1. wurtzite AlN, calcium–zirconium complex (Ca_{Al}–Zr_{Al}), charge +1, spin 1/2, about C1 symmetry, nucleus: Al with 4 N at 1.85 to 1.90 Å, 1.9 Å from the atom with the most spin, the lower in isotropic coupling's size of 2 such: HSE06 quadrupole coupling eQVzz/h of ²⁷Al 5.95 MHz, field-gradient asymmetry η 0.89, net spin on the atom (in its Voronoi cell) -0.004 electrons, net s spin on the atom (in its PAW sphere) -0.003 electrons, net p spin on the atom (in its PAW sphere) -0.006 electrons, net d spin on the atom (in its PAW sphere) 0.003 electrons
2. amorphous ternary oxide containing indium and zinc in a mole ratio of 1 to 1, In atom (bonded to 5 O; 2.60 Å from the defect) at interstitial H (charge +1; as a hydroxyl; nearest metals In at 2.6 Å, Zn at 2.6 Å, In at 2.6 Å, In at 2.7 Å and In at 3.2 Å): HSE06 on r2SCAN geometries (remark: such values missed their lab check, which had only other elements; a learned potential made the glass) quadrupole coupling C_Q of ¹¹⁵In -374 MHz
3. added Ni atom in a-AlN, charge -1, Fermi level at mid-gap, mean over cells' lowest sites: DD-PBE0 on r2SCAN geometries (remark: not checked against measurements; a learned potential made the glass; charge or spin leaves the guest in some cells) solution energy (against a free Ni atom) -1.53 eV
4. first transition state in the aqueous oxidation of the Si-Ge bond of SiH2-Ge on an edge of a ten-atom cage cut from silicon and capped with H, as on a (100) face, with Si elsewhere (a cluster model of SiGe) by H2O2, 3 further explicit waters, etchant at 1 mol/L, multistep oxidation; at this point: Si-O forms and 2 H transfers: B3LYP-D4/C-PCM Si-Ge distance (bond to the leaving group) 2.543 Å, magnitude of the imaginary frequency 498 cm-1, Si-O distance (forming bond) 1.949 Å, angle between the forming bond and the bond to the leaving group 169 degrees
5. interstitial O in amorphous Ga-Zn-O with an Ga/Zn atomic ratio of 1/1: HISS (remark: a learned potential made the glass; not checked against measurements; a lower hop is often missed) standard deviation over sites of the lowest single-hop barrier (charge -2, the spare oxide ion moves on) 0.44 eV
6. H interstitial in 4:1:1 (In:Sn:Zn) amorphous In-Sn-Zn oxide: DD-PBE0 (remark: a learned potential made the glass; not checked against measurements; only 5 of 18 sites gave a value; in r2SCAN it would probably ionise first at some sites; a larger cell would probably lower r2SCAN's barrier at most sites) standard deviation over sites of the lowest single-hop barrier (charge -1, from H on metal to a hydroxyl) 0.36 eV
7. amorphous In-Ga-Zn-O (In:Ga:Zn = 1:4:1), O atom (bonded to 1 In and 2 Ga at 1.82 to 2.10 Å), defect-free, quenched sample 6: r2SCAN with semicore states (remark: such values missed their lab check; a learned potential made the glass) quadrupole coupling C_Q of ¹⁷O 5.64 MHz
8. amorphous In-Ga-Zn oxide (In:Ga:Zn = 1:2:1), In atom (bonded to 6 O at 2.05 to 2.30 Å), defect-free, quenched sample 7: LAK on r2SCAN geometries (remark: such values missed their lab check, which had only other elements; a learned potential made the glass) quadrupole coupling C_Q of ¹¹⁵In -202 MHz
9. ordered inverse spinel O4SnZn2 in P4_122, nickel atom occupying a tin lattice site (Ni_{Sn}), with the pure elements as reservoirs: HSE06 (remark: a hybrid suits this metal reservoir poorly; not checked against measurements) formation energy with Fermi level in mid gap 3.33 eV, most stable charge with Fermi level in mid gap 0.00 e, formation energy with Fermi level at valence band top (charge +2) 2.25 eV, formation energy with Fermi level at valence band top (charge 0) 3.33 eV, formation energy with Fermi level at valence band top (charge -1) 5.03 eV, formation energy with Fermi level at valence band top (charge -2) 7.39 eV
10. bare Au(100) following fluorine adsorption, 17.8 × 10¹⁴ cm⁻² F added, 1.34 nm² cell: r2SCAN+rVV10 (remark: a rebuilt layer, which a real surface needn't reach) mean Bader charge (added F bonded to 1 Au) -0.54 e, mean F-Au bond length (added F bonded to 1 Au) 1.918 Å
11. AlCu3 in Pmmn, freestanding 0.63 nm thick membrane with (100) surface orientation, made, with the a axis shorter than b, 3 atomic layers, 300 K, current along [010]: r2SCAN (remark: not checked against measurements) ballistic conductance per width (Fermi level shifted by -0.2 eV) 8.80 G₀/nm, ballistic conductance per width (Fermi level shifted by -0.1 eV) 8.95 G₀/nm, ballistic conductance per width (Fermi level shifted by +0.1 eV) 9.12 G₀/nm, ballistic conductance per width (Fermi level shifted by +0.2 eV) 9.02 G₀/nm
12. amorphous In-Ga-Zn oxide (In:Ga:Zn = 2:1:3), O atom (bonded to 2 In and 2 Zn; 3.64 Å from the defect) at interstitial H (charge +1; as a hydroxyl; nearest metals Ga at 2.5 Å, In at 2.5 Å, Ga at 2.8 Å, Zn at 2.9 Å and In at 2.9 Å): LAK on r2SCAN geometries (remark: such values missed their lab check; a learned potential made the glass) quadrupole coupling C_Q of ¹⁷O 3.00 MHz